Calculated properties

## PdNiW(110) (No. 59), spin-paired calculation
DFT-r2SCAN results
surface energy σ: 2.31 J/m²

## strontium germanate (No. 2)
DFT-r2SCAN results
elastic shear modulus: 27 GPa
Young's modulus: 71 GPa

## Li7SrCo10Al12 (P4/nmm)
DFT-r2SCAN results
V/N: 14.7 Å³ per atom

## B2SO6(112) (No. 87)
r2SCAN+rVV10 results
surface energy σ: 0.13 J/m²

## ThPtPb (F-43m)
r2SCAN+rVV10 results
volumetric mass density: 13.20 g cm⁻³
energy relative to competing phases: -57 meV atom⁻¹
E_coh: 6.19 eV per atom

## Hf5CO8 (P-3m1)
HSE06 with spin-orbit coupling results
theoretical bandgap: 2.30 eV

## MoKO2 (No. 166)
r2SCANh results
theoretical bandgap: 2.81 eV

## V7Al4O16 (No. 166)
DFT-r2SCAN results
volumetric mass density: 4.36 g cm⁻³
E_coh: 6.27 eV per atom

## bismuth oxide (No. 227)
DFT-r2SCAN results
volumetric mass density: 8.53 g cm⁻³
E_coh: 3.83 eV per atom
measured: Bi2O3 (P21/c): cohesive energy 1735.6 kJ/mol (298 K, standard enthalpy of atomisation); Bi2O3 (α (bismite), P21/c): density 9.371 g/cm³ (298 K, X-ray density)

## SrIr2As2 (I4/mmm)
r2SCAN+rVV10 results
bulk modulus: 103 GPa

## NiHf3O8 (P1)
DFT-r2SCAN results
enthalpy of formation: -2.96 eV per atom

## copper vanadium telluride(10-12) (No. 156)
r2SCAN+rVV10 results
surface energy σ: 0.39 J/m²

## SnAu2BaSe4 (No. 23)
DFT-r2SCAN results
net magnetization: 0.00 μ_B/atom

## TiGe2O6 (No. 60)
DFT-HSE06 results
theoretical min. direct gap: 4.27 eV
theoretical energy gap including spin-orbit interaction: 4.22 eV

## CoTc3Th2Si4 (No. 72)
DFT-r2SCAN results
enthalpy of formation: -0.72 eV per atom

## Gd3Bi3Cd2TeO13 (C2/m)
DFT-r2SCAN results
theoretical bandgap: 1.33 eV

## AlMnI3(2-1-13) (No. 148)
r2SCAN+U+rVV10 results
remark: perhaps lowered by a distortion
surface energy σ: 0.16 J/m²

## BeHgF4 (No. 63)
DFT-r2SCAN results
bulk modulus: 79 GPa

## Al2AsP (No. 122)
DFT-HSE06 results
theoretical bandgap: 2.14 eV

## SnIn2Nb4B2 (No. 187)
a learned potential, on slabs that it relaxed and DFT didn't results
area-weighted surface energy of the Wulff shape (MLIP-relaxed slabs, no DFT relaxation): 1.58 J/m²
area fraction of the dominant facet family in the Wulff shape (MLIP-relaxed slabs, no DFT relaxation): 47 %
flatness of the Wulff construction from slabs optimized with a machine-learned interatomic potential and not with DFT: 1.83
Wulff shape elongation (MLIP-relaxed slabs, no DFT relaxation): 1
sphericity Ψ of the Wulff construction from slabs optimized with a machine-learned interatomic potential and not with DFT: 0.83

## Dion–Jacobson Ta2LaCsO7
DFT-HSE06 results
theoretical min. direct gap: 4.06 eV
theoretical energy gap including spin-orbit interaction: 3.83 eV

## HgGaS2Cl (I-42d), (001) surface
r2SCAN+rVV10 results
electron affinity χ from a semilocal functional: 5.45 eV
ionization potential (semilocal DFT): 7.29 eV

## GaNaGeSe4 (No. 82)
DFT-HSE06 results
theoretical bandgap: 2.91 eV

## dinickel boride(112) (No. 140), spin-paired calculation
DFT-r2SCAN results
workfunction: 4.88 eV

## Cu16Y7LiO32 (No. 1)
DFT-HSE06 results
theoretical bandgap: 1.54 eV

## PaHoO4 (No. 166)
DFT-r2SCAN results
V/N: 12.8 Å³ per atom

## bulk Janus 2H-molybdenum sulfide selenide
r2SCAN+rVV10 results
V/N: 19.3 Å³ per atom

## Na6Cd4O26S6 (No. 143)
DFT-r2SCAN results
net magnetization: 0.00 μ_B/atom

## AlInCu2Se3S (No. 1)
r2SCAN+rVV10, with faces that a learned potential relaxed and DFT didn't results
formation energy of a 5 nm nanoparticle from MLIP-relaxed slabs (no DFT relaxation): -0.566 eV per atom

## CeLaN3(010) (No. 63)
DFT-r2SCAN results
workfunction: 3.02 eV

## Mn15KS15Cl (No. 160)
DFT-HSE06 results
volumetric mass density: 3.91 g cm⁻³

## B3 zinc oxide
DFT-r2SCAN results
net magnetization: 0.00 μ_B/atom
measured: ZnO (P63mc): saturation moment per atom 0.0045 μB (298 K, defect-induced, 480 nm sputtered oxygen-tuned film; thicker films diamagnetic, SQUID magnetometry)